underdense amorphous InGaZnO4 of density 5.24 g/cm³, In atom (neighbours O at 2.09, 2.11, 2.19, 2.23 and 2.36 Å; nearest metal Ga at 2.90 Å; 2.26 Å from the defect) at an O vacancy (charge +2; the missing O was bonded to 1 In, 1 Ga and 2 Zn; nearest metals In at 2.3 Å, Zn at 2.4 Å, Zn at 2.5 Å, Ga at 2.8 Å and Zn at 3.4 Å) by HSE06 on r2SCAN geometries (remark: such values missed their lab check, which had only other elements; a learned potential made the glass) => C_Q(¹¹⁵In) 302 MHz, electric field gradient asymmetry parameter 0.43
the gas-phase ion-pair formation e⁻ + PH3 → PH2⁺ + H⁻ + e⁻ by r2SCAN-D4//ωB97X-D3(BJ) (remark: not checked against measurements) => thermochemical threshold at 0 K 12.83 eV
a-InGaZnO (In:Ga:Zn = 3:1:2), O atom (bonded to 4 In at 2.12 to 2.36 Å), defect-free, quenched sample 3 by r²SCAN (remark: such values missed their lab check; a learned potential made the glass) => ¹⁷O quadrupolar coupling constant C_Q 3.00 MHz, electric field gradient asymmetry parameter 0.26
amorphous In-Ga-Zn oxide (In:Ga:Zn = 1:2:1), In atom (neighbours O at 2.10, 2.11, 2.19, 2.19 and 2.21 Å; nearest metal Ga at 2.88 Å; 2.4 Å from the defect) at an O vacancy holding one H (charge 0; as H on metal; the missing O was bonded to 3 In and 1 Ga; nearest metals Ga at 2.2 Å, In at 2.4 Å, In at 2.5 Å, In at 2.6 Å and Zn at 3.1 Å) by LAK on r2SCAN geometries (remark: a learned potential made the glass; it may ionize in a larger cell; this form is never the stable one in HSE06) => Ns↑ − Ns↓ in the atom's PAW sphere 0.007 electrons, p-projected spin density integrated over the atomic PAW sphere 0.000 electrons, spin-up minus spin-down d occupation in the atom's PAW sphere 0.000 electrons